compound, space group, theory, result, experiment
cubic MgCuSn, "F-43m, no. 216", r²SCAN, crystal density 5.82 g/cm^3; energy above the lowest-energy combination of other phases -33 meV/atom; cohesive energy E_c 3.14 eV per atom; N(E_F) 0.33 per eV per atom, -
hexagonal PrRhIn, "P-62m, no. 189", r²SCAN, crystal density 8.73 g/cm^3; energy above the lowest-energy combination of other phases 7 meV/atom; N(E_F) 0.74 per eV per atom, -
tetragonal PaSc, "P4/mmm, no. 123", r2SCAN+rVV10, crystal density 9.49 g/cm^3; energy above the lowest-energy combination of other phases 174 meV/atom; cohesive energy E_c 5.36 eV per atom; N(E_F) 1.67 per eV per atom, -
Sr3Al2Si2, Immm, PBEsol, crystal density 3.27 g/cm^3; energy above the lowest-energy combination of other phases -7 meV/atom; N(E_F) 0.30 per eV per atom, -
orthorhombic MgFeGeO4, "Pnma, no. 62", r2SCAN+U, crystal density 4.56 g/cm^3; energy above the lowest-energy combination of other phases 27 meV/atom, -
tetragonal Mg2SnSiP4, "I-4, no. 82", r²SCAN, crystal density 2.90 g/cm^3; energy above the lowest-energy combination of other phases 4 meV/atom; cohesive energy E_c 3.58 eV per atom, -
rhombohedral Ge3Te4, "R-3m, no. 166", r2SCAN+D4, crystal density 6.30 g/cm^3; energy above the lowest-energy combination of other phases 35 meV/atom; N(E_F) 0.62 per eV per atom, -
ScTi2Al5, P4/mmm, r²SCAN, crystal density 3.42 g/cm^3; energy above the lowest-energy combination of other phases 50 meV/atom; cohesive energy E_c 4.36 eV per atom; N(E_F) 0.48 per eV per atom, -
tetragonal Sc2Mg2Rh, "I4/mmm, no. 139", r²SCAN, crystal density 3.90 g/cm^3; energy above the lowest-energy combination of other phases 4 meV/atom; cohesive energy E_c 3.83 eV per atom; N(E_F) 0.54 per eV per atom, -
cubic HoZrCo4, "F-43m, no. 216", r²SCAN, crystal density 9.46 g/cm^3; energy above the lowest-energy combination of other phases 41 meV/atom; N(E_F) 0.64 per eV per atom, -
Au3Cd, Pm-3m, r²SCAN, crystal density 16.20 g/cm^3; energy above the lowest-energy combination of other phases -5 meV/atom; cohesive energy E_c 2.99 eV per atom; N(E_F) 0.29 per eV per atom, -
trigonal CaZn2N2, "P-3m1, no. 164", r²SCAN, crystal density 5.39 g/cm^3; energy above the lowest-energy combination of other phases -95 meV/atom; cohesive energy E_c 3.47 eV per atom, -
orthorhombic CaB2C6, "Fmm2, no. 42", r²SCAN, crystal density 2.17 g/cm^3; energy above the lowest-energy combination of other phases 42 meV/atom; cohesive energy E_c 6.89 eV per atom, -
trigonal Ti3TaAl2C2, "P3m1, no. 156", r²SCAN, crystal density 6.00 g/cm^3; energy above the lowest-energy combination of other phases 2 meV/atom; cohesive energy E_c 6.32 eV per atom; N(E_F) 0.34 per eV per atom, -
rhombohedral Al2Mo3O12, "R-3c, no. 167", r²SCAN, crystal density 3.25 g/cm^3; energy above the lowest-energy combination of other phases -26 meV/atom; cohesive energy E_c 5.88 eV per atom, -
orthorhombic RbIn3O5, "Pnma, no. 62", r²SCAN, crystal density 6.19 g/cm^3; energy above the lowest-energy combination of other phases -4 meV/atom; cohesive energy E_c 4.27 eV per atom, -
C6O3N6, P21, r2SCAN+rVV10, crystal density 1.81 g/cm^3; energy above the lowest-energy combination of other phases 736 meV/atom; cohesive energy E_c 5.27 eV per atom, -
TiOsBe2, Fm-3m, r²SCAN, crystal density 9.34 g/cm^3; cohesive energy E_c 5.40 eV per atom; N(E_F) 0.631 per eV per atom, -
orthorhombic Pb3O2Se, "Cmcm, no. 63", r²SCAN, crystal density 8.19 g/cm^3; energy above the lowest-energy combination of other phases 57 meV/atom; cohesive energy E_c 3.78 eV per atom, -
ZrVAs, I4/mmm, r²SCAN, crystal density 7.14 g/cm^3; energy above the lowest-energy combination of other phases -78 meV/atom; cohesive energy E_c 5.39 eV per atom; N(E_F) 0.52 per eV per atom, -
SrZn2O3, Pmn21, r²SCAN, crystal density 5.34 g/cm^3; energy above the lowest-energy combination of other phases 76 meV/atom; cohesive energy E_c 4.21 eV per atom, -
1T-TiS2, P-3m1, vdW-DF3-opt2, crystal density 3.34 g/cm^3; energy above the lowest-energy combination of other phases -17 meV/atom; N(E_F) 0.16 per eV per atom, density 3.22 g/cm³ (hexagonal)
orthorhombic ScInTe3, "Pnma, no. 62", r²SCAN, crystal density 5.19 g/cm^3; energy above the lowest-energy combination of other phases 44 meV/atom; cohesive energy E_c 3.55 eV per atom, -
BaTi2O5, Cmcm, r²SCAN, crystal density 5.06 g/cm^3; energy above the lowest-energy combination of other phases 137 meV/atom; cohesive energy E_c 6.46 eV per atom, "BaTi2O5 (monoclinic, C2): density 5.2 g/cm³ (single crystal)"
3R-AgScO2, -, r²SCAN, crystal density 5.57 g/cm^3; energy above the lowest-energy combination of other phases -32 meV/atom; cohesive energy E_c 5.64 eV per atom, -
Cu2MgSiSe2S2, C2, r²SCAN, crystal density 4.13 g/cm^3; energy above the lowest-energy combination of other phases 22 meV/atom; cohesive energy E_c 3.88 eV per atom, -
BaCuN, C2/c, r²SCAN, crystal density 5.75 g/cm^3; energy above the lowest-energy combination of other phases -38 meV/atom; cohesive energy E_c 4.06 eV per atom; N(E_F) 0.02 per eV per atom, -
orthorhombic Hf2VFeAl2, "Amm2, no. 38", r²SCAN, crystal density 8.77 g/cm^3; energy above the lowest-energy combination of other phases 54 meV/atom; cohesive energy E_c 5.22 eV per atom; N(E_F) 0.69 per eV per atom, -
Hf3GeC, Cmcm, r²SCAN, crystal density 12.34 g/cm^3; energy above the lowest-energy combination of other phases 6 meV/atom; cohesive energy E_c 6.98 eV per atom; N(E_F) 0.45 per eV per atom, -
monoclinic Sc5S7, "C2/m, no. 12", r²SCAN, crystal density 3.22 g/cm^3; energy above the lowest-energy combination of other phases 51 meV/atom; cohesive energy E_c 5.56 eV per atom; N(E_F) 0.17 per eV per atom, -
rhombohedral GeSbTe3, "R-3, no. 148", r2SCAN+rVV10, crystal density 5.86 g/cm^3; energy above the lowest-energy combination of other phases -15 meV/atom; cohesive energy E_c 2.98 eV per atom, -
hexagonal Ba2RhCu, "P63/mmc, no. 194", vdW-DF3-opt2, crystal density 5.41 g/cm^3; energy above the lowest-energy combination of other phases -52 meV/atom; N(E_F) 0.31 per eV per atom, -